r²SCAN on HSE06 geometries gives Ge on La's site next to Ge on La's site in hexagonal La2O3 (P-3m1) (charge -1, spin 1/2, about C1 symmetry, nucleus: O with 1 Ge at 1.78 Å and 2 La at 2.42 to 2.59 Å, 1.78 Å from the atom with the most spin) (remark: this charge is never the stable one; in a test radical the isotropic part was over 25% off the all-electron value) an isotropic ¹⁷O hyperfine coupling a of -47.5 MHz and an axial ¹⁷O hyperfine coupling b (A∥ = a + 2b) of -18.7 MHz.
r²SCAN on HSE06 geometries gives Al on Y's site next to N on O's site in cubic Y2O3 (Ia-3) (charge 0, spin 1/2, on the Y site with 6 O at a mean 2.28 Å, about C1 symmetry, nucleus: O with 3 Y at 2.17 to 2.20 Å, 2.83 Å from the atom with the most spin) (remark: in a test radical the isotropic part was over 25% off the all-electron value) an isotropic ¹⁷O hyperfine coupling a of -15.4 MHz and an axial ¹⁷O hyperfine coupling b (A∥ = a + 2b) of -8.91 MHz.
PBEsol on HSE06 geometries predicts that the P$_{Si}$-Al$_{Si}$ associate in sinoite (disilicon dinitride oxide) (charge +1, spin 1/2, about C1 symmetry, nucleus: O with 2 Si at 1.62 Å, 2.68 Å from the atom with the most spin) has an isotropic ¹⁷O hyperfine coupling a of -2.14 MHz, an axial ¹⁷O hyperfine coupling b (A∥ = a + 2b) of -4.34 MHz, a quadrupole coupling eQVzz/h of ¹⁷O of -5.07 MHz and a net spin on the atom (in its Voronoi cell) of 0.025 electrons.
PBEsol on HSE06 geometries gives Si on Hf's site next to interstitial H in HfSiO4 (I41/amd) (charge 0, spin 1/2, about C1 symmetry, nucleus: O with 1 Si at 1.61 Å and 1 Hf at 2.15 Å, 2.54 Å from the atom with the most spin) (remark: this charge is never the stable one) an isotropic ¹⁷O hyperfine coupling a of -75.5 MHz, an axial ¹⁷O hyperfine coupling b (A∥ = a + 2b) of -8.20 MHz and a net spin on the atom (in its Voronoi cell) of 0.064 electrons.